First-principles data

When the reaction Ru(tmm)(CO)3 → C7H5O3Ru* + H* (by C-H scission; Ru(tmm)(CO)3 = tricarbonyl(trimethylenemethane)ruthenium) at a full inhibitor layer of butanethiol (bound by BuSH → C4H9* + S* + ½ H2; 2.7 per nm²), less one molecule per cell, on clean (110) surface of tungsten (lateral cell area: 1.48 nm²) is calculated with optB88-vdW//r2SCAN+rVV10 (remark: not checked against measurements; no path to this product was searched; other bonds change too; the inhibitors move aside, over an unknown barrier), the reaction energy (from the separated reactants to the adsorbed products) is -3.56 eV.

We ran RPBE//rev-vdW-DF2 on the reaction SiClCH2CHCH2* → CH2CHCH2* + SiCl* on Si-terminated NiSi2(111) and found that its activation barrier from the adsorbed reactant is 0.53 eV.

When an In atom (with a share of the trapped electrons; neighbours O at 2.08, 2.13 and 2.13 Å; nearest metal In at 2.71 Å; 3.49 Å from the defect) at interstitial H (charge -1; as a hydroxyl; nearest metals Zn at 2.2 Å, In at 2.6 Å, Zn at 2.9 Å, In at 3.1 Å and In at 3.1 Å) in amorphous In-Zn mixed oxide with a molar In-to-Zn ratio of 2:1 is calculated with LAK ΔSCF on r2SCAN geometries (remark: not checked against measurements; a learned potential made the glass; the structure isn't a minimum in HSE06; it may ionize in a larger cell; metals trap two of the electrons, and in HSE06 such forms are almost never as stable as charge +1; includes a lasting rearrangement of the glass; without the cell's charged background, about 0.2 eV higher per unit of positive charge), the core-level In 3d binding-energy shift (relative to its element's mean in the defect-free film) is -0.06 eV.

When single Mn atom on freestanding monolayer 1H-MoSe₂ with one Mo and three adjacent Se atoms removed from the upper face is calculated with HSE06+rVV10 on r2SCAN+rVV10 geometries (remark: the same calculation in r2SCAN+rVV10 missed its lab check; the top is a crossing of two electronic states), the energy relative to the free atom (at the transition state for passing through) is -3.67 eV and the energy relative to an adatom on the pristine sheet (at the transition state for passing through) is -2.99 eV.

When the removal of one surface atom as Ni(g) on bare NiSi(010), in the setting Pnma, whose b is the shortest axis (1.13 nm² cell) is calculated with r2SCAN+rVV10 (remark: not checked against measurements; an upper bound), the removal energy (at the easiest site found, with any ligands taken from the surface) is 5.79 eV.

When an O atom (bonded to 3 Ga; 2.84 Å from the defect) at an O vacancy holding one H (charge +1; as H on metal; the missing O was bonded to 1 In and 2 Ga; nearest metals Ga at 1.8 Å, In at 2.2 Å, Ga at 2.3 Å, Ga at 3.4 Å and Ga at 3.7 Å) in amorphous In-Ga mixed oxide with a molar In-to-Ga ratio of 1:5 is calculated with LAK on r2SCAN geometries (remark: such values missed their lab check; a learned potential made the glass), the quadrupole coupling C_Q of ¹⁷O is 5.58 MHz.

When interstitial Rh in RhSi [Pnma] is calculated with r2SCAN meta-GGA (remark: this method missed its lab check on diffusion in compounds; a lower path may exist), the migration barrier (along a) is 1.99 eV, the activation energy of diffusion, formation plus migration (along a, stoichiometric crystal at 300 °C) is 5.30 eV, the migration barrier (along c) is 1.99 eV and the activation energy of diffusion, formation plus migration (along c, stoichiometric crystal at 300 °C) is 5.30 eV.

When SiO₂ [P3₁21] (α-quartz type, uniaxial deformation normal to (0001), no lateral cell relaxation) is calculated with RPBE, the true tensile stress (at 12% tensile strain) is 19.5 GPa, the true tensile stress (at 15% tensile strain) is 24.4 GPa, the true tensile stress (at 18% tensile strain) is 29.1 GPa, the true tensile stress (at 21% tensile strain) is 33.6 GPa, the true tensile stress (at 24% tensile strain) is 37.7 GPa and the true tensile stress (at 27% tensile strain) is 41.4 GPa.

When the reaction Si-O + H2 → Si-H + H-O of one molecule with one Si-O bond in hybrid organosilica glass (SiCOH) with CH₂ substituted for one in four bridging oxygens (simulation cell Si₃₂C₁₆O₄₈H₃₂) (product structure, for one Si–O bond (1.63 Å, Si–O–Si angle 138°) chosen for a low-lying TS, with 3 O and 1 C around the attacked Si and 2 Si around the leaving O) is calculated with r2SCAN+rVV10 (remark: the glass is a bond-switching model), the distance from the attacked Si to the leaving O is 3.49 Å, the distance from the attacked Si to the molecule's attacking H is 1.47 Å, the distance from the molecule's attacking H to the transferred H is 1.50 Å and the distance from the leaving O to the transferred H is 0.97 Å.

We ran HSE06 hybrid DFT on Ca on Zr's site in PbZrO3 [Pbam] and found that its distance from the Ca atom to its nearest neighbour, O (charge 0) is 2.25 Å, its displacement of the Ca atom from the lattice site (charge 0) is 0.12 Å, its distance from the Ca atom to its nearest neighbour, O (charge -2) is 2.23 Å and its displacement of the Ca atom from the lattice site (charge -2) is 0.07 Å.

When cobalt at the titanium position in anatase TiO₂ [I4₁/amd] (lowest-energy configuration for each charge state) is calculated with HSE06 hybrid DFT (remark: the supercell may bias an open shell's anisotropy; not checked against measurements), the change in formation energy at a hydrostatic volume change of -1.5% (charge -1, Fermi level at the valence band top) is 11 meV, the change in formation energy at -2% biaxial strain in the (001) plane (charge -1, Fermi level at the valence band top) is 113 meV and the change in formation energy at -1% strain under uniaxial stress along [100] in the most favourable orientation (charge -1, Fermi level at the valence band top) is 8 meV.

When tetrakis(dimethylamido)hafnium adsorbed on a full inhibitor layer of (dimethylamino)trimethylsilane (bound by SiMe3(NMe2) + H* → SiC3H9* + C2H7N; 3.0 per nm²), less one molecule per cell, on hydroxylated m-ZrO₂(-111), bridging OH coverage 4.5 nm⁻² (lateral cell area: 1.33 nm²) is calculated with HSE06-D3(BJ)//r2SCAN+rVV10 (remark: not checked against measurements; includes a rearrangement of the surface), the molecular adsorption energy (negative if bound) is -1.02 eV.